DFT results

Calculations on an O atom (bonded to 1 In and 2 Ga; 3.10 Å from the defect) at an O vacancy (charge +2; the missing O was bonded to 2 In, 1 Ga and 1 Zn; nearest metals In at 2.3 Å, In at 2.3 Å, Zn at 2.5 Å, Ga at 2.9 Å and Ga at 3.2 Å) in amorphous InGaZnO4 (a-InGaZnO4) with LAK on r2SCAN geometries (remark: such values missed their lab check; a learned potential made the glass) yield a ¹⁷O quadrupolar coupling constant C_Q of 4.03 MHz.